Relaxed structures from a DFT study of these cases:
- an O vacancy with added 2 H near the interface of amorphous HfO2 on amorphous InGaZnO4
- an O vacancy near the interface of amorphous HfO2 on amorphous InGaZnO4

They can include metastable forms and reference structures, such as a clean host or a free molecule. Learned potentials proposed many of the starting structures, and made any amorphous part.

A periodic cell (Ga20H2Hf40In20O159Zn20, charge +2), relaxed in r2SCAN:
261
Lattice="11 0 0 0 11 0 0 0 26.3517" pbc="T T T"
O 7.809 1.034 0.045
O 6.04 8.364 0.12
In 1.736 9.294 0.142
O 5.183 0.029 0.432
O 4.232 5.704 0.544
H 10.095 4.907 0.584
O 3.4 8.24 0.719
In 9.416 2.242 0.827
Ga 1.319 4.181 0.857
Zn 5.279 1.972 0.969
O 9.962 5.792 0.983
O 0.118 7.988 1.016
H 1.555 5.6 1.537
O 7.634 9.756 1.514
Zn 7.044 7.605 1.644
O 7.089 5.46 1.789
In 4.837 9.522 1.787
In 9.705 9.658 1.847
O 0.788 10.251 1.804
In 1.966 0.959 1.92
Zn 7.281 0.577 2.057
O 3.795 1.955 2.272
O 6.71 2.436 2.296
O 1.182 2.97 2.252
In 3.673 6.577 2.367
Ga 0.419 6.809 2.356
O 8.796 7.551 2.508
O 9.311 0.848 2.587
Ga 8.77 5.565 2.631
O 9.276 3.681 2.689
O 5.411 7.751 2.818
Zn 6.054 4.146 2.868
O 3.201 10.282 2.893
O 1.886 7.633 3.059
O 5.911 10.784 3.379
Zn 3.069 3.241 3.47
O 4.372 4.778 3.487
Ga 1.559 9.5 3.56
O 10.502 5.925 3.671
Zn 4.267 0.699 3.792
Zn 8.13 2.471 3.833
In 0.118 3.881 3.876
O 10.475 9.336 3.905
O 1.267 0.665 4.07
O 7.843 5.974 4.487
In 10.241 0.448 4.588
In 9.222 7.724 4.623
O 1.967 4.154 4.743
In 5.872 7.321 4.799
O 3.735 6.929 4.855
Ga 6.896 10.429 4.863
O 6.73 3.339 4.963
O 7.391 8.717 5.092
O 8.198 0.752 5.202
O 10.229 2.647 5.242
O 3.716 1.799 5.282
O 2.05 9.411 5.4
In 3.674 4.981 5.615
Ga 7.313 4.83 5.856
Zn 5.407 2.213 6.045
In 2.017 0.632 6.084
Ga 3.051 8.057 6.118
O 5.939 0.162 6.267
O 5.727 5.73 6.251
O 9.982 7.552 6.536
O 10.986 10.764 6.482
O 4.822 8.498 6.676
Zn 0.463 8.817 6.827
Ga 10.671 3.083 6.99
Ga 7.765 1.047 7.087
O 8.36 4.914 7.37
O 1.907 7.424 7.382
O 0.102 4.796 7.468
Ga 4.91 10.177 7.452
O 1.035 1.938 7.611
O 3.359 4.543 7.593
Ga 9.779 6.118 7.632
O 6.484 2.315 7.651
O 3.151 10.703 7.658
O 9.216 2.198 7.783
Zn 5.601 7 7.762
O 8.468 10.611 8.002
Zn 1.775 5.619 8.138
In 10.409 0.397 8.439
O 7.253 7.289 8.69
O 0.624 9.538 8.823
In 7.811 3.502 8.933
O 5.787 10.458 9.003
Zn 2.039 2.282 9.186
Ga 4.235 4.55 9.305
O 4.549 6.465 9.268
In 7.586 9.226 9.252
Ga 2.406 10.011 9.252
Zn 5.51 1.411 9.45
O 10.29 6.697 9.354
O 3.955 2.687 9.549
O 6.122 4.495 10.025
O 3.679 8.922 9.984
O 2.434 5.407 10.115
Ga 10.919 8.364 10.096
O 2.169 0.478 10.274
O 7.194 1.969 10.255
O 10.116 0.929 10.399
O 9.039 3.988 10.586
In 6.361 6.622 10.573
Ga 3.182 7.161 10.552
O 9.288 9.065 10.595
Ga 9.653 5.71 10.799
O 1.367 2.764 10.959
O 1.426 7.923 11.076
O 6.501 8.8 11.071
Ga 4.929 9.849 11.127
O 5.073 0.674 11.305
In 8.331 0.666 11.359
Zn 0.666 0.606 11.566
In 3.406 1.845 11.589
O 8.204 6.456 11.627
Zn 6.778 3.349 11.708
Ga 1.724 4.419 11.656
O 0.02 5.22 11.916
O 4.566 6.756 11.885
O 3.519 3.928 12.137
In 9.876 3.237 12.453
In 8.599 8.458 12.556
O 0.281 9.939 12.556
O 4.23 9.408 12.788
O 7.935 2.174 12.878
Ga 4.484 5.235 12.893
Ga 1.067 8.32 12.971
O 8.082 10.51 13.018
O 10.775 1.547 13.185
O 6.208 4.539 13.153
O 2.636 0.997 13.318
O 2.022 6.677 13.447
O 10.4 7.478 13.362
Zn 5.522 8.251 13.496
O 1.179 3.905 13.593
Zn 7.774 5.803 13.734
O 7.227 7.634 13.842
Zn 10.268 10.712 13.947
O 9.389 4.602 13.991
Hf 0.228 5.716 14.136
Zn 3.274 10.309 14.156
Hf 1.425 2.106 14.462
Hf 7.421 0.963 14.617
O 4.265 5.502 14.722
O 1.851 8.84 14.74
O 5.654 2.248 15.049
Hf 2.994 7.114 15.269
O 4.711 8.201 15.322
Hf 5.683 4.224 15.391
O 8.965 10.874 15.388
O 0.661 0.301 15.517
O 8.427 2.352 15.719
O 7.347 5.206 15.7
O 6.088 10.819 15.711
O 2.874 2.602 15.836
O 1.649 5.639 15.836
O 0.088 2.782 15.93
O 10.2 6.006 15.921
O 3.342 10.717 16.059
Hf 9.19 4.257 16.202
Hf 4.516 1.251 16.499
Hf 9.996 1.145 16.575
Hf 1.3 9.717 16.701
Hf 5.843 9.029 16.763
O 7.518 8.033 16.921
O 2.403 7.834 17.138
O 10.805 8.246 17.137
O 5.378 4.261 17.328
Hf 0.601 6.397 17.448
Hf 1.755 3.333 17.468
O 10.879 4.322 17.659
O 10.461 10.588 17.834
O 5.089 7.383 17.905
O 5.835 1.448 18.022
O 8.309 4.598 17.981
Hf 6.739 6.085 18.133
Hf 9.034 8.738 18.128
O 9.324 1.98 18.306
O 3.455 2.255 18.252
O 2.235 10.233 18.348
O 5.087 9.895 18.513
O 2.108 5.113 18.565
O 7.947 10.383 18.557
O 1.014 1.959 18.654
Hf 3.541 8.467 18.985
Hf 5.199 3.194 19.126
O 8.108 7.165 19.191
Hf 9.813 3.788 19.312
O 10.583 6.088 19.333
Hf 9.645 0.423 19.634
Hf 6.29 0.225 19.719
Hf 2.538 0.819 19.651
O 5.838 5.258 19.7
O 1.657 7.735 19.677
O 9.969 8.862 19.991
O 6.823 2.481 20.137
O 4.535 1.24 20.361
Hf 1.378 5.734 20.372
O 0.482 0.151 20.62
O 8.639 4.785 20.584
O 2.97 9.882 20.605
O 4.253 7.557 20.654
O 9.67 2.197 20.778
O 4.139 3.802 20.775
O 0.417 4.011 20.771
O 8.081 0.163 20.911
Hf 9.251 6.72 20.898
Hf 0.806 9.092 21.009
O 2.246 1.964 21.364
O 5.961 9.885 21.416
Hf 4.655 5.675 21.561
Hf 7.497 3.521 21.7
O 0.157 7.012 21.761
Hf 0.367 2.214 21.862
O 7.862 7.815 21.865
O 2.539 5.897 21.997
Hf 4.163 9.17 22.222
Hf 4.104 2.278 22.278
O 6.488 5.183 22.3
Hf 7.853 9.781 22.374
O 2.073 8.652 22.597
O 10.017 9.56 22.584
O 4.023 0.147 22.809
O 6.136 2.38 22.843
O 8.945 5.684 22.913
O 5.073 7.351 23.121
O 4.152 4.238 23.212
O 8.651 2.944 23.266
Hf 1.519 6.938 23.438
O 0.619 0.819 23.465
Hf 7.163 6.738 23.534
O 0.35 3.375 23.593
O 8.466 0.162 23.976
O 7.218 8.772 24.112
O 3.194 2.024 24.202
Hf 9.697 4.443 24.294
Hf 10.35 10.473 24.325
O 6.077 0.293 24.525
Hf 7.26 1.984 24.552
O 0.039 6.071 24.634
O 3.877 9.222 24.565
O 2.924 6.295 24.715
Hf 4.084 0.209 24.825
O 0.557 8.689 24.839
Hf 1.218 2.079 25.007
O 5.824 5.778 24.975
Hf 4.144 4.341 25.163
O 8.365 6.381 25.278
Hf 4.502 7.396 25.388
O 5.603 2.973 25.676
O 8.335 3.587 25.678
Hf 10.031 7.385 25.769
Hf 7.2 10.03 25.764
O 10.713 0.987 25.904
O 9.258 9.337 25.869
O 2.344 0.383 26.114
O 2.5 3.482 26.067
O 10.875 3.607 26.193
Zn 7.075 4.996 26.271

A periodic cell (Ga20H2Hf40In20O159Zn20, charge +4), relaxed in r2SCAN:
261
Lattice="11 0 0 0 11 0 0 0 26.3517" pbc="T T T"
O 6.011 8.314 0.072
In 1.743 9.444 0.131
O 5.321 10.959 0.335
H 2.961 5.83 0.414
Ga 0.888 4.193 0.681
O 3.377 8.26 0.762
Zn 5.457 1.871 0.891
In 8.853 2.623 0.953
O 0.289 5.914 0.984
H 1.137 6.382 0.952
O 10.998 8.441 1.028
In 9.882 10.345 1.225
O 2.879 5.501 1.337
O 7.822 9.72 1.434
O 8.975 7.083 1.608
Zn 7.101 7.671 1.565
In 4.867 9.576 1.761
O 6.942 5.411 1.902
O 0.936 10.482 1.933
In 2.086 1.171 1.982
Zn 7.389 0.501 2.116
O 6.928 2.495 2.058
O 3.96 2.091 2.153
O 1.317 3.282 2.279
Zn 3.268 3.843 2.358
O 9.335 1.01 2.604
O 9.339 3.912 2.661
In 3.431 6.942 2.734
Ga 10.867 7.699 2.717
Ga 8.618 5.639 2.763
O 5.386 7.809 2.849
O 3.387 10.521 2.906
Zn 6.099 4.022 3.043
O 1.662 7.96 3.147
O 5.981 10.918 3.285
O 4.372 4.726 3.61
Ga 1.818 9.784 3.613
O 10.301 6.234 3.757
O 10.147 9.158 3.802
Zn 4.388 0.984 3.854
In 0.137 4.143 3.862
Zn 8.445 2.513 4.048
O 1.326 0.692 4.136
O 7.755 6.103 4.492
In 10.278 0.326 4.56
O 6.865 3.356 4.848
O 3.547 6.763 4.877
In 5.725 7.263 4.855
Ga 6.811 10.454 4.853
In 9.078 7.771 4.989
O 10.178 2.676 5.082
O 7.23 8.724 5.112
O 8.216 0.648 5.242
O 3.737 2.144 5.334
O 1.415 4.149 5.431
O 2.281 9.52 5.404
In 3.486 4.532 5.573
O 5.496 0.119 5.932
Ga 7.283 4.843 5.866
In 2.12 0.668 6.134
Zn 5.46 2.159 6.124
Ga 2.97 7.981 6.133
O 5.67 5.645 6.233
O 0.054 10.742 6.461
O 4.768 8.366 6.655
Ga 10.99 3.256 6.757
O 9.913 7.641 6.809
Zn 0.437 8.864 7.026
Ga 8.083 1.112 7.095
O 8.344 4.946 7.348
Ga 4.874 10.098 7.343
O 1.833 7.479 7.436
O 6.677 2.242 7.537
O 1.151 1.973 7.566
O 3.347 4.571 7.63
O 9.441 2.298 7.686
O 0.036 4.822 7.748
O 3.175 10.71 7.716
Ga 9.726 6.141 7.828
Zn 5.625 6.91 7.759
O 8.649 10.656 8.039
Zn 1.771 5.64 8.185
In 10.564 0.544 8.475
O 7.31 7.276 8.638
O 5.928 10.457 8.745
In 7.949 3.48 8.9
O 0.646 9.626 8.918
Zn 2.144 2.314 9.168
In 7.639 9.23 9.178
Ga 4.295 4.529 9.306
O 4.598 6.442 9.291
Ga 2.463 10.007 9.308
Zn 5.604 1.328 9.385
O 4.073 2.65 9.497
O 10.271 6.799 9.502
O 6.204 4.48 9.979
O 3.753 8.907 9.981
O 2.472 5.426 10.148
O 7.282 1.927 10.168
Ga 10.925 8.473 10.218
O 2.233 0.491 10.292
O 10.18 1.051 10.438
In 6.414 6.619 10.545
O 9.001 4.034 10.64
Ga 3.227 7.155 10.575
O 9.268 9.191 10.636
O 1.466 2.759 10.936
Ga 9.687 5.735 10.895
O 6.538 8.797 11.003
O 1.485 7.965 11.094
O 5.145 0.603 11.216
Ga 4.964 9.789 11.183
In 8.377 0.603 11.311
Zn 0.735 0.636 11.574
In 3.509 1.821 11.559
Zn 6.885 3.372 11.639
Ga 1.794 4.399 11.66
O 8.21 6.483 11.667
O 0.061 5.152 11.937
O 4.629 6.76 11.9
O 3.623 3.905 12.073
In 9.887 3.189 12.427
O 0.308 9.929 12.522
In 8.593 8.473 12.576
O 7.965 2.143 12.828
O 4.261 9.374 12.824
Ga 4.561 5.209 12.863
Ga 1.101 8.309 12.982
O 8.072 10.512 13.012
O 6.279 4.519 13.147
O 10.839 1.548 13.195
O 2.716 0.985 13.295
O 10.43 7.447 13.311
O 2.049 6.66 13.456
Zn 5.535 8.188 13.525
O 1.304 3.908 13.584
Zn 7.815 5.806 13.726
O 7.255 7.636 13.886
Zn 10.32 10.709 13.929
O 9.429 4.575 13.977
Hf 0.268 5.68 14.115
Zn 3.291 10.292 14.163
Hf 1.494 2.104 14.424
Hf 7.459 0.946 14.583
O 4.304 5.475 14.693
O 1.872 8.814 14.745
O 5.699 2.23 15.024
Hf 3.018 7.059 15.268
O 4.72 8.162 15.345
Hf 5.728 4.205 15.352
O 9.015 10.87 15.361
O 0.712 0.283 15.504
O 8.483 2.346 15.675
O 7.377 5.205 15.698
O 6.117 10.801 15.697
O 2.938 2.595 15.806
O 0.158 2.785 15.891
O 1.696 5.573 15.861
O 10.247 5.992 15.9
O 3.373 10.685 16.068
Hf 9.216 4.253 16.174
Hf 4.535 1.236 16.453
Hf 10.051 1.152 16.536
Hf 1.311 9.683 16.675
Hf 5.843 9.029 16.752
O 7.5 7.994 16.898
O 2.418 7.795 17.141
O 10.826 8.221 17.112
O 5.406 4.29 17.306
Hf 1.777 3.34 17.41
Hf 0.632 6.373 17.445
O 10.891 4.302 17.64
O 10.448 10.568 17.804
O 5.092 7.376 17.941
O 5.836 1.452 17.991
O 8.325 4.587 17.967
Hf 6.75 6.073 18.088
Hf 9.039 8.722 18.063
O 3.452 2.25 18.218
O 9.329 1.976 18.262
O 2.235 10.17 18.351
O 5.071 9.892 18.51
O 7.928 10.353 18.519
O 1.01 1.918 18.558
O 2.119 5.083 18.577
Hf 3.546 8.437 18.979
Hf 5.183 3.211 19.065
O 8.129 7.142 19.141
Hf 9.812 3.784 19.282
O 10.619 6.037 19.333
Hf 9.623 0.424 19.569
Hf 2.482 0.811 19.572
Hf 6.265 0.228 19.652
O 5.871 5.246 19.72
O 1.687 7.683 19.698
O 9.992 8.75 19.919
O 6.792 2.488 20.096
O 4.498 1.238 20.316
Hf 1.406 5.687 20.399
O 0.442 0.113 20.562
O 8.635 4.789 20.563
O 2.933 9.879 20.627
O 9.648 2.182 20.734
O 4.062 3.836 20.682
O 4.271 7.574 20.712
O 0.408 3.983 20.787
Hf 9.286 6.729 20.817
O 8.049 0.145 20.851
Hf 0.786 9.061 20.979
O 2.182 1.93 21.306
O 5.904 9.893 21.412
Hf 4.641 5.67 21.511
Hf 7.453 3.547 21.634
O 0.159 6.949 21.775
O 7.835 7.793 21.804
Hf 0.309 2.203 21.855
Hf 4.036 2.257 22.135
O 2.539 5.914 22.064
Hf 4.08 9.232 22.21
Hf 7.77 9.793 22.301
O 6.434 5.177 22.378
O 10.019 9.418 22.433
O 2.026 8.627 22.629
O 3.974 0.213 22.791
O 6.088 2.357 22.758
O 8.933 5.67 22.878
O 4.109 4.202 23.096
O 8.612 2.912 23.184
O 5.054 7.247 23.256
O 0.547 0.747 23.43
Hf 7.245 6.771 23.425
Hf 1.412 6.919 23.492
O 0.256 3.3 23.623
O 8.512 0.117 23.838
O 7.126 8.743 24.023
O 3.05 2.099 24.122
Hf 10.35 10.258 24.173
Hf 9.604 4.405 24.267
O 6.128 0.175 24.359
Hf 7.248 1.892 24.396
O 3.866 9.342 24.552
O 10.915 5.989 24.68
Hf 4.156 0.386 24.79
O 2.818 6.306 24.944
O 0.575 8.53 24.879
Hf 1.082 1.894 25.026
Hf 3.94 4.058 24.967
Hf 4.456 7.5 25.232
O 8.264 6.337 25.282
O 5.318 2.568 25.445
O 8.032 3.64 25.558
O 5.261 5.545 25.582
O 9.165 9.182 25.616
Hf 7.179 9.97 25.68
O 10.86 0.409 25.924
O 2.207 3.514 25.985
Hf 9.977 7.313 25.972
O 2.474 0.489 26.15
O 10.586 3.201 26.172
O 7.905 0.972 26.282
Zn 6.982 5.138 26.328

A periodic cell (Ga20H2Hf40In20O159Zn20, charge +4), relaxed in r2SCAN:
261
Lattice="11 0 0 0 11 0 0 0 26.3517" pbc="T T T"
O 6.01 8.338 0.106
In 1.831 9.407 0.065
H 2.857 5.754 0.435
O 5.292 10.968 0.429
Ga 0.841 4.21 0.61
O 0.3 5.883 0.922
O 3.384 8.161 0.945
Zn 5.455 1.874 0.952
In 8.881 2.572 0.972
O 0.084 8.403 1.007
O 3.493 5.362 1.068
In 9.982 10.229 1.374
O 7.905 9.689 1.464
Zn 7.178 7.751 1.584
O 9.024 7.044 1.683
In 4.805 9.581 1.848
O 6.897 5.389 1.892
O 1.064 10.392 1.927
In 2.134 1.127 2.05
Zn 7.404 0.469 2.087
O 6.956 2.477 2.139
O 1.329 3.298 2.221
O 3.993 2.044 2.275
Zn 3.25 3.804 2.277
Ga 0.017 7.115 2.308
O 9.368 1.008 2.583
In 3.69 6.763 2.65
O 9.321 3.897 2.669
Ga 8.555 5.594 2.774
O 5.521 7.822 2.878
Zn 6.059 4.003 3.043
O 3.352 10.387 3.145
O 1.687 7.641 3.158
O 6.006 10.894 3.28
O 4.324 4.734 3.565
Ga 1.584 9.751 3.667
In 0.148 4.071 3.834
O 10.407 6.173 3.779
O 10.412 9.394 3.83
Zn 4.383 0.892 3.964
Zn 8.37 2.539 4.013
O 1.332 0.747 4.15
H 1.639 7.305 4.069
O 7.849 6.168 4.482
In 10.264 0.451 4.617
In 9.297 7.869 4.808
Ga 6.866 10.496 4.847
O 6.839 3.443 4.872
O 3.556 6.779 4.862
In 5.842 7.38 4.883
O 10.139 2.716 5.105
O 7.408 8.794 5.074
O 8.194 0.755 5.256
O 3.738 2.2 5.376
O 1.416 4.144 5.414
O 1.954 9.258 5.421
In 3.473 4.569 5.557
O 5.498 0.18 5.871
Ga 7.334 4.934 5.856
In 2.089 0.846 6.146
Zn 5.488 2.252 6.109
O 5.724 5.751 6.209
Ga 3.019 7.957 6.185
O 0.083 10.909 6.504
O 4.813 8.448 6.594
O 10.013 7.691 6.698
Ga 10.966 3.331 6.776
Zn 0.52 8.94 6.948
Ga 8.087 1.191 7.117
O 8.377 5.018 7.346
Ga 4.876 10.184 7.3
O 1.155 2.098 7.605
O 6.67 2.305 7.554
O 3.393 4.62 7.613
O 1.952 7.512 7.565
O 3.13 10.692 7.596
O 9.44 2.375 7.712
O 0.06 4.904 7.734
Ga 9.76 6.239 7.774
Zn 5.642 6.971 7.754
O 8.652 10.728 8.046
Zn 1.801 5.666 8.208
In 10.575 0.607 8.497
O 7.32 7.349 8.624
O 5.915 10.532 8.708
In 7.949 3.555 8.905
O 0.641 9.663 8.882
Zn 2.144 2.395 9.201
In 7.635 9.301 9.17
Ga 4.316 4.583 9.298
O 4.61 6.503 9.275
Ga 2.456 10.044 9.251
Zn 5.612 1.394 9.389
O 4.079 2.711 9.515
O 10.257 6.855 9.476
O 6.214 4.54 9.974
O 3.745 8.964 9.959
O 2.237 0.538 10.234
O 7.295 1.979 10.17
O 2.513 5.439 10.161
Ga 10.927 8.518 10.186
O 10.199 1.1 10.457
In 6.426 6.68 10.535
Ga 3.229 7.201 10.546
O 9.006 4.075 10.649
O 9.272 9.241 10.627
Ga 9.697 5.778 10.876
O 1.47 2.795 10.973
O 6.526 8.854 10.979
O 1.479 7.981 11.074
O 5.143 0.647 11.209
Ga 4.948 9.836 11.171
In 8.39 0.644 11.313
Zn 0.766 0.655 11.58
In 3.511 1.86 11.566
Zn 6.912 3.41 11.646
Ga 1.804 4.443 11.692
O 8.221 6.531 11.652
O 0.066 5.197 11.93
O 4.634 6.796 11.886
O 3.61 3.926 12.137
In 9.911 3.217 12.424
O 0.316 9.944 12.507
In 8.6 8.505 12.57
O 7.978 2.17 12.832
O 4.252 9.406 12.808
Ga 4.575 5.25 12.855
Ga 1.099 8.316 12.963
O 8.049 10.534 12.996
O 6.287 4.549 13.145
O 10.831 1.558 13.199
O 2.681 0.991 13.27
O 10.423 7.478 13.33
O 2.042 6.661 13.439
Zn 5.529 8.222 13.508
O 1.255 3.919 13.598
Zn 7.811 5.835 13.741
O 7.249 7.664 13.872
Zn 10.333 10.721 13.922
O 9.413 4.595 13.978
Hf 0.244 5.703 14.126
Zn 3.275 10.306 14.154
Hf 1.48 2.113 14.43
Hf 7.455 0.948 14.572
O 4.302 5.489 14.691
O 1.863 8.817 14.732
O 5.686 2.223 15.008
Hf 5.71 4.199 15.344
Hf 3.009 7.064 15.252
O 4.705 8.182 15.321
O 9.012 10.869 15.342
O 0.702 0.279 15.501
O 8.471 2.341 15.682
O 7.352 5.211 15.719
O 6.125 10.799 15.7
O 2.925 2.595 15.814
O 1.667 5.595 15.844
O 0.146 2.769 15.905
O 10.219 5.985 15.918
O 3.376 10.699 16.049
Hf 9.198 4.242 16.184
Hf 10.033 1.136 16.543
Hf 4.538 1.232 16.456
Hf 5.844 9.017 16.737
Hf 1.281 9.67 16.663
O 7.492 7.961 16.9
O 2.401 7.787 17.125
O 10.809 8.202 17.121
O 5.386 4.232 17.293
Hf 1.758 3.305 17.429
Hf 0.613 6.356 17.449
O 10.868 4.276 17.655
O 10.431 10.541 17.798
O 5.071 7.34 17.888
O 5.838 1.42 18.012
O 8.3 4.554 17.974
Hf 6.732 6.048 18.06
Hf 9.02 8.687 18.078
O 3.446 2.214 18.229
O 9.305 1.94 18.274
O 2.23 10.162 18.311
O 5.066 9.85 18.499
O 7.913 10.317 18.522
O 0.998 1.882 18.566
O 2.095 5.064 18.576
Hf 3.517 8.406 18.925
Hf 5.189 3.164 19.07
O 8.08 7.113 19.159
Hf 9.78 3.742 19.296
O 10.565 6.016 19.336
Hf 9.615 0.385 19.583
Hf 2.48 0.772 19.572
Hf 6.265 0.179 19.669
O 5.826 5.206 19.687
O 1.643 7.659 19.667
O 9.948 8.723 19.94
O 6.781 2.474 20.153
O 4.491 1.171 20.346
Hf 1.343 5.663 20.385
O 0.439 0.058 20.559
O 8.602 4.749 20.579
O 4.25 7.52 20.642
O 2.919 9.834 20.569
O 9.658 2.129 20.741
O 4.058 3.759 20.69
O 0.392 3.941 20.779
Hf 9.224 6.696 20.841
O 8.049 0.095 20.868
Hf 0.76 9.018 20.98
O 2.177 1.868 21.326
Hf 4.584 5.608 21.435
O 5.914 9.848 21.383
Hf 7.397 3.566 21.691
O 0.123 6.92 21.782
Hf 0.305 2.158 21.872
O 7.79 7.723 21.869
O 2.522 5.879 22.014
Hf 4.09 9.181 22.11
Hf 4.019 2.192 22.179
Hf 7.792 9.725 22.32
O 6.336 5.214 22.369
O 9.984 9.399 22.451
O 2.038 8.595 22.602
O 6.045 2.345 22.816
O 3.97 0.093 22.875
O 8.822 5.584 22.91
O 4.048 4.17 23.097
O 8.564 2.865 23.203
O 4.917 7.496 23.271
O 0.531 0.712 23.466
Hf 7.17 6.709 23.54
Hf 1.444 6.879 23.467
O 0.232 3.254 23.612
O 8.471 0.054 23.904
O 7.126 8.707 24.063
O 3.072 2.058 24.151
Hf 10.333 10.216 24.221
Hf 9.594 4.349 24.272
O 6.083 0.158 24.451
Hf 7.208 1.878 24.451
O 10.954 5.909 24.601
O 0.576 8.46 24.832
Hf 4.12 0.364 24.878
O 2.874 6.269 24.91
O 3.561 9.38 24.944
Hf 3.961 4.149 24.978
Hf 1.091 1.857 25.06
O 5.516 5.68 25.213
O 8.348 6.303 25.314
Hf 4.443 7.529 25.269
O 5.336 2.67 25.539
O 8.048 3.608 25.592
O 9.187 9.11 25.639
Hf 7.228 9.946 25.71
O 2.178 3.577 25.908
Hf 10.093 7.25 25.909
O 10.894 0.307 25.966
O 10.591 3.11 26.157
O 2.469 0.611 26.258
O 7.861 0.963 26.322
Zn 7.006 5.133 26.331
